r2SCAN on r2SCAN+rVV10 geometries predicts that a C atom (in C11H20O2; bonded to 3 H and C; one of 6 alike) of reacted 2,2,6,6-tetramethyl-3,5-heptanedione (enol) (turned into C12H23O2 (with CH3 from the slab, on Si)) on TMS-silylated amorphous SiO<sub>2</sub> with 2.1 O-SiMe3 and 2.1 OH per nm² (surface coverage 0.69 nm⁻²) (remark: one small patch, and a learned potential made the glass; the surface is metastable, as it has a lower form; other products may be lower) has a ground-state Bader charge of C of 0.17 e, a Bader charge on C in the core-hole state, including the charge of the hole of -1.09 e, a number of electrons gained by the adsorbate on core-hole formation from Bader analysis, which overestimates the charge transfer of 0.10 and an initial-state C 1s CLS range over like atoms (max − min) of 0.23 eV.
r2SCAN on r2SCAN+rVV10 geometries predicts that a C atom (bonded to H and 2 C) of intact adsorbed 2,2,6,6-tetramethyl-3,5-heptanedione (enol) on hydroxylated monoclinic HfO<sub>2</sub>(-111) surface (2.3 terminal OH/nm², 2.3 bridging OH/nm²) (surface coverage 0.57 nm⁻²) (remark: at best metastable, as a reacted form is lower) has a ground-state Bader charge of C of 0.16 e, a Bader charge on C in the core-hole state, including the charge of the hole of -1.25 e and a number of electrons gained by the adsorbate on core-hole formation from Bader analysis, which overestimates the charge transfer of 0.12.